Simulation summary

Calculations on a sheet of TiPt2S2Se4 (-1% uniaxial strain along a shortest lattice vector) with LDA (remark: doubtful) yield an EA of 5.20 eV.
With PBE+SOC, we obtain for a sheet of GeTe an EA of 3.39 eV.
Calculations on a sheet of GaSe with rev-vdW-DF2 yield an EA of 4.02 eV.
Calculations on an atomically thin sheet of NiCl<sub>2</sub> with HSE06 yield an EA of 3.84 eV.
Calculations on a sheet of NbWReS6 (-1% uniaxial strain in its plane, at right angles to a shortest lattice vector) with LDA yield an EA of 4.71 eV.
With WC, we obtain for an atomically thin sheet of CdCl<sub>2</sub> an EA of 4.25 eV.
With r²SCAN+SOC, we obtain for an atomically thin sheet of ordered In<sub>0.5</sub>Ga<sub>0.5</sub>S (remark: doubtful) an EA of 4.05 eV.
With PBEsol, we obtain for an atomically thin sheet of InSbSe<sub>3</sub> (using the BiSbSe<sub>3</sub> cell parameters) (remark: doubtful) an EA of 4.86 eV.
With r2SCAN, we obtain for a sheet of Ga2Se2Te (on the lattice of Sb2Se2Te) (remark: doubtful) an EA of 6.16 eV.
With r2SCAN, we obtain for an atomically thin sheet of Bi<sub>2</sub>SeTe<sub>2</sub> an EA of 4.53 eV.
Calculations on an atomically thin sheet of ScSbSeTe<sub>2</sub> (uniaxially strained by +0.5% along a shortest lattice vector) with PBE (remark: doubtful) yield an EA of 4.99 eV.
Calculations on an atomically thin sheet of ordered GaSe<sub>0.5</sub>S<sub>0.5</sub> (biaxially strained in plane by +1%) with r2SCAN (remark: doubtful) yield an EA of 3.89 eV.
Calculations on an atomically thin sheet of Sc<sub>2</sub>Te<sub>3</sub> (uniaxially strained by -1% along a shortest lattice vector) with PBE yield an EA of 4.73 eV.
Calculations on an atomically thin sheet of Be<sub>2</sub>SnSe<sub>6</sub>O with PBE+D3 yield an EA of 4.52 eV.
With HSE06, we obtain for a sheet of Ge2SSe (on the lattice of Sn2SSe) an EA of 3.57 eV.
With r²SCAN+SOC, we obtain for a sheet of PtMoSe3Te (remark: doubtful) an EA of 5.28 eV.
Calculations on a sheet of Bi2In2Se3TeS2 with PBEsol (remark: doubtful) yield an EA of 4.79 eV.
Calculations on an atomically thin sheet of CrI<sub>2</sub> with PBE yield an EA of 4.32 eV.
Calculations on an atomically thin sheet of ordered W<sub>0.5</sub>Mo<sub>0.5</sub>O<sub>3</sub> (uniaxially strained by +1.5% along a shortest lattice vector) with PBEsol+U (remark: doubtful) yield an EA of 6.86 eV.
Calculations on an atomically thin sheet of Tl<sub>2</sub>O (biaxially strained in plane by -1.5%) with PBEsol yield an EA of 4.25 eV.
Calculations on an atomically thin sheet of ZrSeTe with HSE06 yield an EA of 5.20 eV.
Calculations on an atomically thin sheet of ordered W<sub>0.5</sub>Mo<sub>0.5</sub>Te<sub>2</sub> with PBEsol yield an EA of 3.66 eV.
Calculations on an atomically thin sheet of PtSe<sub>2</sub> (biaxially strained in plane by +0.75%) with PBEsol yield an EA of 4.38 eV.
Calculations on a sheet of ZrS2 with PBEsol yield an EA of 5.34 eV.
Calculations on an atomically thin sheet of MoTe<sub>2</sub> with r²SCAN+rVV10+SOC yield an EA of 3.91 eV.
Calculations on an atomically thin sheet of ordered CrI<sub>0.5</sub>Br<sub>2.5</sub> (biaxially strained in plane by -1%) with PBE (remark: doubtful) yield an EA of 4.42 eV.
Calculations on an atomically thin sheet of ZnI<sub>2</sub> with HSE06 yield an EA of 2.89 eV.
Calculations on a sheet of PbSe with PBE yield an EA of 3.22 eV.
With PBE, we obtain for an atomically thin sheet of ordered Sn<sub>0.5</sub>Ge<sub>0.5</sub>S<sub>2</sub> (using the SnGeSe<sub>4</sub> cell parameters) an EA of 5.86 eV.
With r²SCAN+D3(BJ), we obtain for an atomically thin sheet of Ge<sub>3</sub>Si<sub>3</sub>P<sub>4</sub>As<sub>2</sub> (biaxially strained in plane by +1%) (remark: doubtful) an EA of 3.93 eV.
With WC, we obtain for a sheet of GeSnSe4 an EA of 5.64 eV.
Calculations on an atomically thin sheet of ordered W<sub>0.5</sub>Mo<sub>0.5</sub>S<sub>2</sub> with PBE yield an EA of 4.01 eV.